| Crystal | Symmetry | Functional | Result |
|---|---|---|---|
| yttrium sulfate (Y₂(SO₄)₃) | R3̄c, No. 167 | r²SCAN shifted to the HSE06 gap | refractive index at 589 nm (across c) 1.54; refractive index at 589 nm (along c) 1.53 |
| P4N3Cl11 | R3 | r²SCAN+rVV10 | electron density of states mass 3.0 m_e; effective density of conduction states at 300 K 1.3e+20 per cm³; distance to the next conduction band 0.13 eV; hole mass 18 m_e; hole density of states mass 16 m_e; effective density of valence states at 300 K 1.6e+21 per cm³ |